DFT results

Pt2InGaSi2 [P-4m2] (1 + 1 superlattice) was studied in GGA-PBEsol, where its volume equals 18 A^3/atom.

MgZnO2 [P4/mmm] (1 + 1 superlattice) was studied in PBEsol0, where its bulk modulus B_0 equals 192 GPa.

Ni2Sn2Al [P-3m1] was studied in r²SCAN, where its ΔE_f equals -0.2 eV per atom.

Within PBE0-1/3, LaCmBr6 [P-6] is found to have a largest atomic spin magnetic moment of 6.779 μ_B.

Within r²SCAN, MgCoPtSi2 [C2/m] (1 + 1 superlattice) is found to have a calculated bandgap energy of 0.0 eV.

Ti4WRu3 [P4/mmm] was studied in OFR2, where its calculated bandgap energy equals 0.0 eV.

BaSrGaNbO6 [R-3m] (2 + 2 superlattice) was studied in HSE (remark: doubtful), where its orientationally averaged effective hole mass (harmonic average) equals 1.226 m0.

InGaBiAs [P-4m2] (2 + 2 superlattice) was studied in GGA-PBEsol, where its bulk modulus B_0 equals 48 GPa.

Na2SrCaSb2 [P-4m2] (3 + 3 superlattice) was studied in GGA-PBEsol (remark: doubtful), where its orientationally averaged effective hole mass (harmonic average) equals 3.911 m0.

Sc3Sb2Te [P-3m1] was studied in HSE, where its calculated bandgap energy equals 0.0 eV.

PtAuNiGa [P4/mmm] (2 + 2 superlattice) was studied in GGA-PBEsol, where its volume equals 14 A^3/atom.

Within GGA-PBEsol, Ir4CoPtNi2 [P-4m2] (1 + 1 superlattice) is found to have an electronic density of states near the Fermi level (within about 0.4 eV) of 1.232 states/eV per atom, a G_H of 165.8 GPa, an isotropic Young's modulus in the Voigt–Reuss–Hill (VRH) scheme of 425.2 GPa, a Voigt-Reuss-Hill Poisson ratio ν_VRH of 0.282, a longitudinal sound velocity v_l (polycrystalline) of 5.442 km s⁻¹ and a polycrystalline transverse sound velocity of 2.997 km s⁻¹.

VPdIr2Pt2 [C2/m] (1 + 1 superlattice) was studied in r²SCAN, where its ΔE_f equals -0.2 eV per atom.

HgCu2SbS4 [I-42m] was studied in PET-MAD-S 1.6 (machine-learned potential), where its volume equals 22 A^3/atom.

Within GGA-PBEsol, Ca6S5 [C2/m] (remark: doubtful: the gap is so narrow that the bands may be inverted) is found to have a conduction-band effective mass of 0.59 m0.

Within r²SCAN, FeRuSi4 [Pmma] (2 + 2 superlattice) is found to have a calculated density of 5.605 g/cm3, an average nearest-neighbour interatomic distance of 2.335 angstrom, a lattice parameter along the a axis of 3.936 angstrom, a unit-cell parameter b of 5.169 angstrom, a c of 7.843 angstrom and a mean interatomic distance between iron and its 8 nearest neighbouring atoms of 2.386 angstrom.